Simulation summary

oxygen interstitial near the heterointerface of an amorphous ZrO₂ film on amorphous Al₂O₃, interface 1, depth 4.9 Å into a-Al₂O₃, CN(Al) = 2 and CN(O) = 1 for charge +2, CN(Al) = 4 for charge -2 by HSE06 (remark: one site in one model; includes a wider rearrangement of the stack; this method missed its lab check) => trap energy ET − EV for the 0/-2 transition, with respect to the a-ZrO₂ valence band 1.97 eV, conduction band minimum of amorphous ZrO₂ minus the (0/-2) charge transition level 3.10 eV, trap energy ET − EV for the 0/-2 transition, with respect to the a-Al₂O₃ valence band 1.85 eV, conduction band minimum of amorphous Al₂O₃ minus the (0/-2) charge transition level 3.59 eV
V_O–N complex near the a-ZrO₂/a-SiO₂ interface, depth in a-ZrO₂ = 1.2 Å, relative to interface 1 by HISS (remark: one site in one model; the defect moves or rebonds away from this site; includes a wider rearrangement of the stack; an unsure charge correction; the same calculation in HSE06 missed its lab check) => trap energy ET − EV for the +5/+4 transition, with respect to the a-ZrO₂ valence band 2.20 eV, trap energy ET − EV for the +4/-1 transition, with respect to the a-ZrO₂ valence band 2.95 eV